First-principles data

Calculations on CuAgP2N4 [I-4, No. 82] (periodic 1/1 multilayer) with LDA yield an average electron effective mass of 0.45 m_e.